First-principles data

Q: What does HSE06 give for orthorhombic BaCu2Te2 [Pnma]?
A: The calculated VBM–CBM gap is 1.23 eV.

Task: estimate the PBEsol result for AlN: AlN with 1 C, 1 Si and 2 H added, and 1 Al and 1 N removed, structure b19089.
Answer: energy relative to the starting structure -0.45 eV

Task: estimate the HSE06 result for chalcopyrite MgP2Si [I-42d].
Answer: calculated VBM–CBM gap 2.00 eV
Experiment gives MgP2Si (I-42d) a band gap of 2.03 eV (chalcopyrite).

Task: estimate the r2SCAN result for Os2AgGaAl2 [P4mm].
Answer: magnetization M 0.00 Bohr magnetons per atom

Q: What does r2SCAN give for rhombohedral F6LiSb [R-3]?
A: The magnetization M is 0.00 Bohr magnetons per atom.

Task: estimate the HSE06 defect energies in mass action result for the 4H polytype of SiC containing 10^20.1 Al dopant atoms/cm³ after growth at 2200 °C with anion share 1.
Answer: log10 p (cm^-3) 19.06, common logarithm of the solubility per cubic centimeter 20.30 and supersaturation Δμ -0.189 eV

Task: estimate the r2SCAN result for demicheleite-(I) (BiSI) [Pnma].
Answer: clamped-ion permittivity ε∞ computed with the r2SCAN functional 8.69

Q: What does PBEsol energies in the five-frequency model give for copper containing trace antimony at 200 °C?
A: The solute diffusion activation energy is 1.72 eV.